Calculated properties

1. In2Sc3N5 (C2/m, #12), (100) face, t_film = 18.6 Å: DFT-PBEsol computed band gap E_g 0.26 eV
2. Pb2SnSe3 (Immm), (100) surface, 8.5 Å film: DFT-PBEsol conduction band minimum below the vacuum level 3.71 eV
3. W3NbS4Se4 (Pm, #6), neutral Se antisite on the W site (SeW) (next to 2 S and 4 Se), 24 atoms per supercell, pure elements as reference: SevenNet-0 (machine-learned potential) (remark: doubtful: it includes the strain energy of another functional's geometry) E_f 4.31 eV
4. CdHgS2 (P3m1), (11-20) surface, 8.3 Å film: DFT-HSE06 conduction band minimum below the vacuum level 4.19 eV
5. GaInNAs (P3m1, #156): PET-MAD-S 1.6 (machine-learned potential) E_form -0.22 eV atom⁻¹
6. Zr2InC MAX phase (P63/mmc), neutral In vacancy, 32-atom cell: DFT-PBEsol density of states N(E) averaged over approximately E_F ± 0.4 eV 0.424 states/eV per atom
7. GaCuSSe (Cc, #9): SevenNet-l3i5 (machine-learned potential) wavenumber of the lowest-lying optical phonon at the Brillouin zone centre (negative if imaginary) 65.47 1/cm
8. In2Ga2PAs3 (R3m): DFT-PBEsol unit cell dimension a 4.119 angstrom, cell length c 40.45 angstrom
9. Cu2SeTe (Pmm2), neutral Se vacancy, 32-atom cell: r²SCAN+D3(BJ) density of states N(E) averaged over approximately E_F ± 0.4 eV 0.453 states/eV per atom
10. YAlO3 (R-3c): DFT-PBEsol (remark: doubtful: it includes the strain energy of another functional's geometry) E_form -3.39 eV atom⁻¹ [expt.: YAlO3 (perovskite, Pnma): formation enthalpy = -1813.4 kJ/mol (298 K)]
11. hcp Pd (P63/mmc), (10-10) surface, 19.2 Å film: DFT-r2SCAN density of states N(E) averaged over approximately E_F ± 0.2 eV 1.977 states/eV per atom
12. Al8AsP3Sb4 (I-4m2, #119): DFT-PBEsol harmonic average of the effective mass of holes over crystal directions 0.223 mₑ, G_VRH 35.05 GPa, VRH Young's modulus 89.30 GPa, highest zone-center phonon frequency of the computed cell 377.6 1/cm, E_mix (ref. Al2AsSb and Al2PSb, both P-4m2) 1.296 meV per atom, ν_VRH 0.274
13. cubic barium zirconate, neutral Ba vacancy defect (VBa), 40-site supercell: DFT-PBEsol mean outward relaxation of the nearest neighbours around the defect 0.126 angstrom, largest displacement of a host atom 0.126 angstrom
14. GaNiS2Br2 (Pmm2, #25), neutral S vacancy defect (VS) (site 2 of 2), 24 atoms per supercell, pure elements as reference: DFT-r2SCAN (remark: doubtful: it includes the strain energy of another functional's geometry) E_f 0.58 eV
15. Pd2Co3Fe (P3m1, #156): PET-OMat-S (machine-learned potential) elastic stiffness constant C44 42.68 GPa, ν_VRH 0.331
16. Ta2AsP (Pc, #7): optB88-vdW mean atomic volume 16.9 Å^3/atom